{"compound": "4H-SiC", "space_group": "P63mc", "system": "Pt on C's site, 4H polytype, quasi-cubic (k) C site, neutral, 1e20 defects/cm³", "method": "r2SCAN + T-matrix and Boltzmann transport", "remark": "this method missed its lab check", "mean phonon-defect scattering rate from the force-constant change alone (2 THz) [ns⁻¹]": 0.25, "mean phonon-defect scattering rate from the force-constant change alone (3 THz) [ns⁻¹]": 1.5, "mean phonon-defect scattering rate from the force-constant change alone (4 THz) [ns⁻¹]": 5.8, "mean phonon-defect scattering rate from the force-constant change alone (6 THz) [ns⁻¹]": 67, "mean phonon-defect scattering rate from the force-constant change alone (8 THz) [ns⁻¹]": 160, "mean phonon-defect scattering rate from the force-constant change alone (12 THz) [ns⁻¹]": 110}
{"compound": "zinc blende Ge₀.₅Si₀.₅", "system": "Zr_Si, ordered model, neutral, Zr relaxed off the site, 1e20 defects/cm³", "method": "r2SCAN + T-matrix and Boltzmann transport", "remark": "this method missed its lab check; the real, disordered material conducts heat much less well", "mean phonon-defect scattering rate from the force-constant change alone (0.5 THz) [ns⁻¹]": 0.047, "mean phonon-defect scattering rate from the force-constant change alone (1 THz) [ns⁻¹]": 0.86, "mean phonon-defect scattering rate from the force-constant change alone (1.5 THz) [ns⁻¹]": 6.1, "mean phonon-defect scattering rate from the force-constant change alone (2 THz) [ns⁻¹]": 46, "mean phonon-defect scattering rate from the force-constant change alone (3 THz) [ns⁻¹]": 120, "mean phonon-defect scattering rate from the force-constant change alone (4 THz) [ns⁻¹]": 88}
{"compound": "α-aluminium oxide", "space_group": "#167", "system": "As_Al, charge -2, As relaxed off the site, no free-carrier scattering, 1e20 defects/cm³", "method": "r2SCAN + T-matrix and Boltzmann transport", "remark": "this method missed its lab check on dopants that give free carriers; the defect's scattering is probably a little low", "mean phonon-defect scattering rate from the force-constant change alone (2 THz) [ns⁻¹]": 2.1, "mean phonon-defect scattering rate from the force-constant change alone (3 THz) [ns⁻¹]": 12, "mean phonon-defect scattering rate from the force-constant change alone (4 THz) [ns⁻¹]": 110, "mean phonon-defect scattering rate from the force-constant change alone (6 THz) [ns⁻¹]": 260, "mean phonon-defect scattering rate from the force-constant change alone (8 THz) [ns⁻¹]": 240, "mean phonon-defect scattering rate from the force-constant change alone (12 THz) [ns⁻¹]": 260}
{"compound": "indium gallium zinc oxide", "space_group": "#160", "system": "Ge_Ga, ordered model, charge +1, no free-carrier scattering, 1e20 defects/cm³", "method": "PBEsol (partly with r2SCAN force constants) + T-matrix and Boltzmann transport", "remark": "the same calculation in r2SCAN missed its lab check on dopants that give free carriers; the defect's scattering is probably a little low; the real, disordered material conducts heat much less well", "mean phonon-defect scattering rate from the force-constant change alone (0.5 THz) [ns⁻¹]": 0.0025, "mean phonon-defect scattering rate from the force-constant change alone (1 THz) [ns⁻¹]": 0.034, "mean phonon-defect scattering rate from the force-constant change alone (1.5 THz) [ns⁻¹]": 0.15, "mean phonon-defect scattering rate from the force-constant change alone (2 THz) [ns⁻¹]": 0.56, "mean phonon-defect scattering rate from the force-constant change alone (3 THz) [ns⁻¹]": 8.0, "mean phonon-defect scattering rate from the force-constant change alone (4 THz) [ns⁻¹]": 8.8}
{"compound": "silicon-I", "system": "Ptᵢ, neutral, 1e20 defects/cm³", "method": "r2SCAN + T-matrix and Boltzmann transport", "remark": "this method missed its lab check; rough, as an atom is too loosely held to be harmonic", "mean phonon-defect scattering rate from the force-constant change alone (1 THz) [ns⁻¹]": 0.032, "mean phonon-defect scattering rate from the force-constant change alone (1.5 THz) [ns⁻¹]": 0.18, "mean phonon-defect scattering rate from the force-constant change alone (2 THz) [ns⁻¹]": 0.74, "mean phonon-defect scattering rate from the force-constant change alone (3 THz) [ns⁻¹]": 73, "mean phonon-defect scattering rate from the force-constant change alone (4 THz) [ns⁻¹]": 94, "mean phonon-defect scattering rate from the force-constant change alone (6 THz) [ns⁻¹]": 170}